Zn5Se3STe in Cm, +2% biaxial strain in the (001) plane by evGW0@r2SCAN -> computed smallest direct gap 2.463 eV
Pb4SSe2Te in P4/mmm, +1% biaxial strain in the (001) plane by LDA (remark: without LO-TO splitting) -> highest zone-center phonon 188 cm⁻¹
ScSb3Se4Te2 in Pm by HSE06+D3(BJ) -> volume 26.5 Å³ per atom
KIrSe2 in P-3m1 by r2SCAN -> computed smallest direct gap 1.450 eV
Mg2SeTe in P3m1, at 1.5 GPa by r2SCAN -> computed band gap 2.48 eV
ZrRuNiMg in F-43m by r2SCAN+rVV10 -> volume 15.4 Å³ per atom
GaAlBAs3 in C2221 by PBEsol -> bulk modulus 87 GPa
NbIrTiAl in F-43m by r2SCAN (remark: not the ground state) -> volume 15.8 Å³ per atom
MgCd3S2Se2 in R3m by HSEsol -> computed band gap 0.86 eV
In5P3Sb2 in R3m by PET-OMAD-S (machine-learned potential) (remark: without LO-TO splitting) -> highest zone-center phonon 309 cm⁻¹
CsCl-type RhAl by r2SCAN+rVV10 -> volume 13.2 Å³ per atom
ε-In2S3 by PET-OMAD-S (machine-learned potential) -> lowest optical phonon at the zone centre (negative if imaginary) 59.52 cm⁻¹
ZrAgSn in I4mm by r2SCAN -> formation energy -0.12 eV per atom
In4AlAs5 in I-4m2 by LDA -> computed band gap 0.00 eV
CaMgYWO6 in Cm by r2SCAN -> mean distance from the Y site to its 6 nearest neighbours 2.244 Å
YAl2 in P6/mmm by LDA -> density of states within about 0.2 eV of the Fermi level 0.404 states/eV per atom, mean Fermi velocity 5.752 10⁵ m/s